Computed values

formula & system & theory & remark & ¹⁷O quadrupole coupling constant (C_Q) [MHz] \\
\hline
non-crystalline InGaZnO$_{4}$ formed by cooling at 3 kelvin per picosecond & O atom (bonded to 3 In and 1 Zn at 1.95 to 2.45 Å), sample 2, generated by quenching, no defect introduced & r2SCAN with semicore states & such values missed their lab check; a learned potential made the glass & -2.73 \\